crystal, system, functional, remark, result
adsorbed TiI3 on the Si termination of C49-TiSi2(021) (indexed with a < c < b), -, optB88-vdW//rev-vdW-DF2, the same calculation in rev-vdW-DF2 missed its lab check, "adsorbate binding energy (negative = attractive) -2.88 eV; formation energy relative to Ti(s), HI(g) and H2(g) -5.51 eV"
Zr(NEtMe)4 adsorbed on β-Si3N4(0001) with 6.0 NH2 and 6.0 NH per nm², "coverage 0.67 per nm², intact", ωB97M-V//r²SCAN+rVV10, not checked against measurements, "electronic adsorption energy ΔE_ads, exothermic negative -1.04 eV"
I2 adsorbed on Al-terminated γ-TiAl(110), -, r²SCAN+rVV10//rev-vdW-DF2, the same calculation in rev-vdW-DF2 missed its lab check; the slab's lower magnetic state isn't used, adsorbate binding energy (negative = attractive) -1.33 eV; formation energy with HI(g) and H2(g) as reference states -1.23 eV
CpH adsorbed on α-cristobalite SiO2(101) with 4.9 single silanols per nm², "coverage 0.61 per nm², intact", HSE06-D3//r²SCAN+rVV10, the same calculation in r2SCAN+rVV10 missed its lab check, "electronic adsorption energy ΔE_ads, exothermic negative -0.59 eV"
HI adsorbed on Cl-terminated Si(100)-(2×1) with one Cl per dimer atom, "coverage 0.85 per nm², intact", r²SCAN+rVV10 in VASP, not checked against measurements, "electronic adsorption energy ΔE_ads, exothermic negative -0.18 eV"
H2 adsorbed on Ru(0001) precovered with 0.6 cymene per nm², "1.59 nm² cell, cymene: p-cymene", optB88-vdW//rev-vdW-DF2, the same calculation in rev-vdW-DF2 missed its lab check on clean surfaces, adsorbate binding energy (negative = attractive) -0.40 eV
"HfI4 adsorbed on fluorinated monoclinic HfO2(-111), with 18.3 F per nm²", "coverage 0.76 per nm², intact", HSE06-D3//r²SCAN+rVV10, "not checked against measurements; the surface is metastable, as it has a lower form; at best metastable, as a reacted form is lower in r2SCAN+rVV10; a bond of the surface opens", "electronic adsorption energy ΔE_ads, exothermic negative -1.39 eV"
"AlMe3 adsorbed on hydroxylated α-Al2O3(0001), with 5.1 terminal OH and 5.1 bridging OH per nm²", "coverage 0.73 per nm², intact", ωB97M-V//r²SCAN+rVV10, "not checked against measurements; counts from the monomer, though the vapour can be largely dimers", "electronic adsorption energy ΔE_ads, exothermic negative -1.41 eV"
InMe3 adsorbed on bare bixbyite In2O3(111), "coverage 0.56 per nm², intact", RPBE-D3//r²SCAN+rVV10, "not checked against measurements; at best metastable, as a reacted form is lower in r2SCAN+rVV10", "electronic adsorption energy ΔE_ads, exothermic negative -1.02 eV"
c-CH2CH2CH2CH2CH2/Cu(111), -, r²SCAN+rVV10//rev-vdW-DF2, the same calculation in rev-vdW-DF2 missed its lab check, adsorbate binding energy (negative = attractive) -0.58 eV; formation energy with CH4(g) and H2(g) as reference states 3.35 eV
CHF3/freestanding 1L-MoS2 with V_S in the top S plane at a concentration of 1 per 16 sites of that plane, "coverage 0.72 per nm², intact", RPBE-D3//r²SCAN+rVV10, not checked against measurements, "electronic adsorption energy ΔE_ads, exothermic negative -0.18 eV"
SiH4 adsorbed on 4H-SiC(000-1) with monolayer H termination of the top C atoms, "coverage 1.02 per nm², intact", CCSD(T)-corrected RPA+rSE//r²SCAN+rVV10, not checked against measurements, "electronic adsorption energy ΔE_ads, exothermic negative -0.15 eV"